Calculated properties

Compound & Symmetry & System & Method & Remark & Result \\
\hline
gaseous FeCl2(CO)⁻ & - & quartet, anion of: carbonyldichloroiron & ωB97X-D3(BJ) & - & distance from central Fe to ligand Cl 2.285 Å; Fe–C distance 1.809 Å; θ_C-Fe-Cl 118 deg; Cl–Fe–Cl angle 124 deg \\
TaN(001)/monoclinic HfO$_2$(001)/TaN(001) & - & N atom (bonded to 1 Hf at 2.20 Å and 5 Ta at 2.25 to 2.40 Å; in the electrode's outer plane) in a stack & LAK ΔSCF on r²SCAN geometries & atoms' shifts narrowly missed their lab check; one small model of the interface; the stack has a lower, rebuilt form & N 1s CEBE (zero at E$_F$, scale calibrated to one measured line) 397.88 eV; N 1s BE shift vs. the electrode-interior average 0.24 eV \\
amorphous InGaZnO_x (In/Ga/Zn molar ratio 4/2/3) & - & O atom (bonded to 2 In and 1 Zn; 2.67 Å from the defect) at an O vacancy (charge +2; the missing O was bonded to 4 In; nearest metals In at 2.3 Å, In at 2.3 Å, In at 2.6 Å, In at 2.6 Å and In at 3.3 Å) & r2SCAN meta-GGA & such values missed their lab check; a learned potential made the glass & ¹⁷O quadrupole coupling constant (C_Q) 5.27 MHz; EFG asymmetry parameter η 0.17 \\
low-density amorphous InGaZnO$_4$ (5.53 g/cm³) & - & H atom (of a hydroxyl; nearest O at 0.986 and 1.85 Å; its O has Zn at 2.12 Å (which has 4 O), In at 2.17 Å (5 O), In at 2.21 Å (6 O)) at interstitial H (charge +1; as a hydroxyl; nearest metals In at 2.5 Å, Zn at 2.6 Å, In at 2.6 Å, Zn at 2.7 Å and Ga at 2.9 Å) & r2SCAN meta-GGA & such values missed their lab check, which had only other elements; a learned potential made the glass; includes a lasting rearrangement of the glass & C_Q (e²qQ/h) of ²H 0.230 MHz; EFG asymmetry parameter η 0.04 \\
Ti(N(CH3)2)Cp adsorbed on Si-terminated C54-TiSi2(111) & - & - & optB88-vdW//rev-vdW-DF2 & the same calculation in rev-vdW-DF2 missed its lab check & energy of formation from Ti(s), CH$_4$(g), NH$_3$(g) and H$_2$(g) 4.39 eV \\
gas-phase dissociative ionization e⁻ + GaMe(OAc) → Ga(OAc) + CH3⁺ + 2 e⁻ & - & - & B2GP-PLYP-D3(BJ)//ωB97X-D3(BJ) & not checked against measurements & thermodynamic threshold (T = 0 K) 10.81 eV \\
the aqueous reaction NH3 + SiF(NH2)2(NHSiH3) → SiH3(NH2) + SiF(NH2)3 & - & undissociated molecules at 1 mol/L in pure water, no explicit solvent & DLPNO-CCSD(T)/CBS//B3LYP-D4 plus ωB97M-V/SMD solvation & checked against only a few measurements & free energy of reaction ΔG$_r$ (T = 25 °C) 9.7 kJ/mol \\
CN-covered Mo(111) & - & 1.2 nm² cell & optB88-vdW//rev-vdW-DF2 & the surface itself rearranges; a forced packing, past saturation & adlayer energy of formation normalized per adsorbate, 15.8 adsorbates per nm², reference gases CH$_4$, NH$_3$ and H$_2$ 1.93 eV; adlayer energy of formation normalized per adsorbate, 17.5 adsorbates per nm², reference gases CH$_4$, NH$_3$ and H$_2$ 2.20 eV \\
antipolar Pbca phase of ZrO$_2$ with 6.25% cation-site Al and 3.12% anion-site F substitution & - & stress-free, one quasi-random Zr30Al2O62F2 cell & DFT (PBEsol) & not checked against measurements & shortest lattice parameter of the pseudocubic cell 5.012 Å; intermediate pseudocubic lattice parameter 5.063 Å; largest pseudocubic lattice parameter 5.215 Å \\
amorphous In-Ga-Zn oxide (In:Ga:Zn = 2:2:1) & - & In atom (bonded to 6 O at 2.12 to 2.63 Å), defect-free, quenched sample 4 & r2SCAN meta-GGA & such values missed their lab check, which had only other elements; a learned potential made the glass & ¹¹⁵In NQCC (C_Q) 286 MHz; EFG asymmetry parameter η 0.41 \\
O-vacancy defect near the interface between Si$_4$O$_5$N$_2$ and Si(001) & - & 4.7 Å into the amorphous Si4O5N2 from interface 1, total charge 0, reaction: among the atoms of Si-Si + H2O, a step that breaks O-H and forms Si-H & r²SCAN+rVV10 & one path at one site in one model; a more direct path may be much lower; may include a change elsewhere in the stack; not checked against measurements & activation energy of the forward reaction 0.19 eV; reverse barrier 3.48 eV \\
(101) surface of α-cristobalite SiO$_2$ with 4.9 Q³ silanols/nm² & - & band of the O-H stretch of weakly hydrogen-bonded OH bonded to Si (one mode per cell) at the reacting site after the step O-H* + Hf(OMe)4 → O-Hf(OMe)3* + MeOH, 1.6 nm² cell & rev-vdW-DF2 & not checked against measurements; the product may have lower forms & infrared intensity I$_⊥$ (per cell, field perpendicular to the surface plane) 11 km/mol \\
vacant O site near the interface of SiO$_2$ on both polar faces of GaN & - & 4.1 Å into the amorphous SiO2 from interface 2, the N face, (000-1), of GaN against SiO2, at a site bonded to 2 Si & HSE06 hybrid DFT & one site in one model; a metastable level; this method missed its lab check & vertical charge transition level above the GaN VBM (charge +1 → 0) 2.74 eV; structural relaxation energy after vertical charging, q = +1 to q = 0 1.93 eV; ΔQ (+1/0) 2.3 amu^½ Å \\
rutile SnO2 & P42/mnm & Mg on Sn's site, in its lowest form at each charge & r2SCAN meta-GGA & not checked against measurements & lowest of the three principal elastic dipole components, charge -2, Fermi level pinned to the VBM (positive = lattice dilation) 0.1 eV; middle eigenvalue of the elastic dipole tensor, charge state -2, E$_F$ at the valence band maximum (positive for lattice expansion) 0.4 eV; highest elastic dipole principal value for the defect with charge -2, Fermi level at the top of the valence band (expansion positive) 4.9 eV \\
diamond cubic elemental silicon & - & interstitial Mo, net spin 1 μB at charge +1 and 0 μB at charge 0 & HSE06 hybrid DFT & such values missed their lab check & full width at half maximum of the emission band at 0 K for electron capture at charge +1 0.11 eV; 0 K emission peak width (FWHM) for capture of a VBM hole by the 0 charge state 0.11 eV \\
isolated slab of 5 cation layers cleaved from bulk α-Al$_2$O$_3$ (corundum, R-3c) along the (0001) plane & - & indexed on a 4.8 × 4.8 × 13.0 Å cell, bare & r²SCAN+rVV10 & not checked against measurements & average Bader charge per cation in cation layer 1 from each surface, both sides averaged 2.48 e; average Bader charge per cation in cation layer 2 from each surface, both sides averaged 2.52 e; average Bader charge per cation in cation layer 3 from each surface, both sides averaged 2.52 e \\